Simulation summary

transition state of the gas-phase oxygen transfer Ir(Me-amd)(CO) + N2O → IrO(Me-amd)(CO) + N2, triplet path; Me-amd: N,N'-dimethylacetamidinate / ωB97X-D3(BJ) / unsigned imaginary frequency ν_i 212 1/cm / length of the additional Ir-N bond between the two reactants 2.34 angstrom / Mayer bond order (MBO) of the additional Ir–N bond linking the reactants 0.37 / Hirshfeld fragment charge (first reactant) 0.34 e / net spin population (α − β) on the first reactant moiety 1.02
Hf(CH3O)2(NH2)2 + NH3 → Hf(CH3O)(NH2)3 + CH3OH TS (protolysis, gas phase), singlet path / ωB97X-D3(BJ) / unsigned imaginary frequency ν_i 792 1/cm / Hirshfeld fragment charge (first reactant) -0.01 e
transition state of the gas-phase ligand exchange Sn(N(CH3)2)4 + SiH2Cl2 → Sn(N(CH3)2)3Cl + SiH2ClN(CH3)2, singlet path / ωB97X-D3(BJ) / unsigned imaginary frequency ν_i 85 1/cm / Hirshfeld fragment charge (first reactant) 0.21 e
Ta(CH3)3Cl2 + PH3 → Ta(CH3)3(PH2)Cl + HCl TS (protolysis, gas phase), singlet path / ωB97X-D3(BJ) / unsigned imaginary frequency ν_i 412 1/cm / Hirshfeld fragment charge (first reactant) -0.01 e
transition state of the gas-phase protolysis TiCpCl3 + CH3OH → Ti(CH3O)Cl3 + CpH, singlet path / ωB97X-D3(BJ) / unsigned imaginary frequency ν_i 1262 1/cm / Hirshfeld fragment charge (first reactant) -0.11 e
WO(CH3)2F2 + Al(CH3)3 → WO(CH3)3F + Al(CH3)2F TS (ligand exchange, gas phase), singlet path, step 2 of 2 / ωB97X-D3(BJ) / unsigned imaginary frequency ν_i 83 1/cm / Hirshfeld fragment charge (first reactant) -0.17 e
transition state of the gas-phase ligand exchange WH2Cp2 + Al(C2H5)3 → WH(C2H5)Cp2 + AlH(C2H5)2, singlet path / ωB97X-D3(BJ) / unsigned imaginary frequency ν_i 497 1/cm / length of the additional W-Al bond between the two reactants 3.20 angstrom / Mayer bond order (MBO) of the additional W–Al bond linking the reactants 0.26 / Hirshfeld fragment charge (first reactant) 0.38 e
MoF6 + PH3 → Mo(PH2)F5 + HF TS (protolysis, gas phase), singlet path / ωB97X-D3(BJ) / unsigned imaginary frequency ν_i 1176 1/cm / Hirshfeld fragment charge (first reactant) -0.28 e
first-order saddle point on the gas-phase potential energy surface for WF6 + Si(NH2)(OSiH3)3 → W(NH2)F5 + SiF(OSiH3)3, singlet path, step 1 of 2; second reactant: a molecular model of an amino group on oxide; surface modeled: silicon oxynitride / ωB97X-D3(BJ) / unsigned imaginary frequency ν_i 60 1/cm / Hirshfeld fragment charge (first reactant) -0.04 e
transition structure for gas-phase silyl-group transfer between Al(CH3)2Cl and Si2Cl6 to form Al(SiCl3)(CH3)2 and SiCl4, singlet path / ωB97X-D3(BJ) / unsigned imaginary frequency ν_i 135 1/cm / length of the additional Al-Cl bond between the two reactants 2.42 angstrom / Mayer bond order (MBO) of the additional Al–Cl bond linking the reactants 0.47 / Hirshfeld fragment charge (first reactant) 0.07 e
transition structure for CoH(OH)Cl2 formation from CoCl2 and H2O by gas-phase oxidative addition, doublet path / ωB97X-D3(BJ) / unsigned imaginary frequency ν_i 904 1/cm / Hirshfeld fragment charge (first reactant) -0.04 e / net spin population (α − β) on the first reactant moiety 0.97
transition state of the gas-phase reaction MoH2Cp2 + Si(OCH3)(OSiH3)3 → MoH2(CH3O)Cp + Si(OSiH3)3(cyclo[CHCHCHCHCH]), singlet path; second reactant: a molecular model of a methoxy group; surface modeled: silica / ωB97X-D3(BJ) / unsigned imaginary frequency ν_i 232 1/cm / Hirshfeld fragment charge (first reactant) 0.16 e
ReF6 + SiH(CH3)3 → ReHF5 + SiF(CH3)3 TS (ligand exchange, gas phase), doublet path / ωB97X-D3(BJ) / unsigned imaginary frequency ν_i 164 1/cm / length of the additional Re-Si bond between the two reactants 3.09 angstrom / Mayer bond order (MBO) of the additional Re–Si bond linking the reactants 0.18 / Hirshfeld fragment charge (first reactant) -0.27 e / net spin population (α − β) on the first reactant moiety 1.00
transition state of the gas-phase silylation Pt(CH3)2(cod) + Si2Cl6 → Pt(SiCl3)(CH3)(cod) + SiCl3CH3, singlet path, step 2 of 2; cod: 1,5-cyclooctadiene / ωB97X-D3(BJ) / unsigned imaginary frequency ν_i 22 1/cm / length of the additional Pt-Si bond between the two reactants 2.41 angstrom / Mayer bond order (MBO) of the additional Pt–Si bond linking the reactants 0.60 / length of the additional C-Si bond between the two reactants 2.75 angstrom / Mayer bond order (MBO) of the additional C–Si bond linking the reactants 0.14 / Hirshfeld fragment charge (first reactant) 0.31 e
transition state of the gas-phase reaction Hf(MeCp)2(CH3)2 + HOSiH2OSiH2OH → Hf(OSiH2OSiH2OH)(MeCp)2(CH3) + CH4, singlet path, step 1 of 2; path: direct proton transfer from the second OH; second reactant: a molecular model of a pair of neighbouring silanols; surface modeled: silica / ωB97X-D3(BJ) / unsigned imaginary frequency ν_i 299 1/cm / length of the additional Hf-O bond between the two reactants 2.38 angstrom / Mayer bond order (MBO) of the additional Hf–O bond linking the reactants 0.30 / length of the additional Hf-H bond between the two reactants 2.28 angstrom / Mayer bond order (MBO) of the additional Hf–H bond linking the reactants 0.13 / Hirshfeld fragment charge (first reactant) 0.05 e
transition state of the gas-phase abstraction Al(CH3CH(CH3)O)(CH3)2 + O → Al(CH3CH(CH3)O)(CH2)(CH3) + OH, triplet path / ωB97X-D3(BJ) / unsigned imaginary frequency ν_i 1580 1/cm / length of the additional Al-O bond between the two reactants 1.77 angstrom / Mayer bond order (MBO) of the additional Al–O bond linking the reactants 0.99 / length of the additional C-O bond between the two reactants 2.38 angstrom / Mayer bond order (MBO) of the additional C–O bond linking the reactants 0.13 / Hirshfeld fragment charge (first reactant) 0.34 e
second transition state in the aqueous cleavage of the Al-O bond of Al(OH)2(H2O)-OSi(OH)3 (a cluster model of a silicate of Al) by acetic acid, 3 further explicit waters, etchant at 1 mol/L, a path on which the metal first binds the new group; at this point: H transfer / B3LYP-D4/C-PCM / imag. freq. (abs. value) 658 1/cm
TaBr4F + HF → TaBr3F2 + HBr TS (protolysis, gas phase), singlet path / ωB97X-D3(BJ) / unsigned imaginary frequency ν_i 714 1/cm / Hirshfeld fragment charge (first reactant) 0.03 e
transition state of the gas-phase ligand exchange TiHCpCl2 + SiH4 → TiH2CpCl + SiH3Cl, singlet path / ωB97X-D3(BJ) / unsigned imaginary frequency ν_i 208 1/cm / length of the additional Ti-Si bond between the two reactants 3.04 angstrom / Mayer bond order (MBO) of the additional Ti–Si bond linking the reactants 0.25 / Hirshfeld fragment charge (first reactant) 0.05 e
transition state of the gas-phase protolysis TiCpCl3 + HI → TiCl3I + CpH, singlet path / ωB97X-D3(BJ) / unsigned imaginary frequency ν_i 350 1/cm / Hirshfeld fragment charge (first reactant) 0.06 e
transition state of the gas-phase protolysis Si(CH3)3(N(CH3)2) + PH3 → CH3Si(CH3)2PH2 + HN(CH3)2, singlet path / ωB97X-D3(BJ) / unsigned imaginary frequency ν_i 155 1/cm / Hirshfeld fragment charge (first reactant) 0.33 e
the transition state of the gas-phase abstraction V(N(CH3)2)4 + CH3 → V(CH3NCH2)(N(CH3)2)3 + CH4, triplet path / ωB97X-D3(BJ) / unsigned imaginary frequency ν_i 1441 1/cm / Hirshfeld fragment charge (first reactant) 0.05 e / net spin population (α − β) on the first reactant moiety 1.44
the transition state of the gas-phase abstraction Co(tmeda)Cl2 + NH2 → Co(CH3N(CH3)CH2CHN(CH3)CH3)Cl2 + NH3, triplet path; tmeda: tetramethylethylenediamine / ωB97X-D3(BJ) (remark: spin-contaminated) / unsigned imaginary frequency ν_i 429 1/cm / length of the additional Co-N bond between the two reactants 2.02 angstrom / Mayer bond order (MBO) of the additional Co–N bond linking the reactants 0.44 / Hirshfeld fragment charge (first reactant) -0.09 e / net spin population (α − β) on the first reactant moiety 2.53
transition state of the gas-phase oxidative addition Ru(Me-amd)2(CO) + SiH2Cl2 → Ru(Me-amd)2(SiH2Cl)Cl(CO), singlet path; Me-amd: N,N'-dimethylacetamidinate / ωB97X-D3(BJ) / unsigned imaginary frequency ν_i 69 1/cm / Hirshfeld fragment charge (first reactant) 0.18 e
TaI5 + PH3 → Ta(PH2)I4 + HI TS (protolysis, gas phase), singlet path / ωB97X-D3(BJ) / unsigned imaginary frequency ν_i 42 1/cm / Hirshfeld fragment charge (first reactant) 0.03 e
RuHF4 + SiH4 → RuH2F3 + SiH3F TS (ligand exchange, gas phase), doublet path / ωB97X-D3(BJ) (remark: spin-contaminated) / unsigned imaginary frequency ν_i 581 1/cm / length of the additional Ru-Si bond between the two reactants 2.92 angstrom / Mayer bond order (MBO) of the additional Ru–Si bond linking the reactants 0.24 / Hirshfeld fragment charge (first reactant) -0.10 e / net spin population (α − β) on the first reactant moiety 0.94
the transition state of the gas-phase protolysis PtF6 + CH3CH2OH → Pt(CH3CH2O)F5 + HF, triplet path, step 2 of 2 / ωB97X-D3(BJ) / unsigned imaginary frequency ν_i 122 1/cm / Hirshfeld fragment charge (first reactant) -0.27 e / net spin population (α − β) on the first reactant moiety 0.99
transition state for protolytic elimination of HBr from TiBr4 + CH3C(O)OH to form Ti(CH3C(O)O)Br3 in the gas phase, singlet path / ωB97X-D3(BJ) / unsigned imaginary frequency ν_i 30 1/cm / Hirshfeld fragment charge (first reactant) 0.00 e